Calculated properties

| Crystal | Space group | Method | Remark | Directionally averaged hole effective mass (harmonic mean) [m_0] |
|---|---|---|---|---|
| K3BaSe2Cl | P4/mmm | rev-vdW-DF2 | doubtful | 0.479 |